Simulation summary

formula & case & functional & remark & result \\
\hline
dangling bond of N3≡Ga• type near the GaN(0001)/HfO2 interface & 0.7 Å into the GaN from interface 1, the Ga face, (0001), of GaN against HfO2, total charge 0, reaction: Ga-H → bare Ga + H on a nearby anion & r²SCAN & one path at one site in one model; the products have a lower arrangement; only H's modes are counted; not checked against measurements & vibrational zero-point term in the forward activation barrier for ¹H -0.064 eV; forward-barrier shift from zero-point motion with deuterium -0.046 eV; zero-point contribution to the barrier of the back reaction with hydrogen -0.136 eV; ZPVE correction to the reverse reaction barrier with D -0.096 eV; ΔZPE of reaction for H 0.072 eV; ZPE(final state) − ZPE(initial state), D isotope 0.051 eV \\
MoO2Cl2(ads) → MoO2Cl(ads) + Cl(ads) on MoSi2(112) (tetragonal, Si termination, H precoverage 7.3 nm⁻²) & supercell area of 1.24 nm² & rev-vdW-DF2 & the surface itself rearranges; the layer rearranges into a higher form than its reference, and a lower one may exist & zero-point energy contribution to the forward activation barrier -0.01 eV \\
silicon dangling bond with two Si neighbors and one O neighbor, near the interface of a HfO2/SiO2 bilayer on Si(001) & 0.6 Å into the Si from interface 1, the upper (001) face of Si against SiO2, total charge +1, reaction: Si-H → bare Si + H in a nearby bond & r²SCAN & one path at one site in one model; the products have a lower arrangement; only H's modes are counted; the same calculation in HSE06 missed its lab check & vibrational zero-point term in the forward activation barrier for ¹H -0.070 eV; forward-barrier shift from zero-point motion with deuterium -0.049 eV; zero-point contribution to the barrier of the back reaction with hydrogen -0.068 eV; ZPVE correction to the reverse reaction barrier with D -0.048 eV; ΔZPE of reaction for H -0.002 eV; ZPE(final state) − ZPE(initial state), D isotope -0.001 eV \\